| formula | space group | system | measured | functional | calculated band-gap energy [eV] |
|---|---|---|---|---|---|
| zinc-blende AlP | - | (110)-oriented surface, film 5.8 angstroms in thickness | bulk AlP (F-43m): band gap = 2.45 eV (300 K, indirect) | HSE03 | 0.94 |
| rhombohedral ordered AlP0.2As0.8 | R3m | - | - | PBE+D3 | 1.47 |
| Al2O3 | - | (0001)-oriented slab, approx. thickness 9 Å, In instead of the outermost Al | - | HSE06@PBE | 3.59 |
| monoclinic LaBa2SbO6 | C2/m | (010)-oriented surface, film 6.1 angstroms in thickness | - | PBE0@PBE | 4.24 |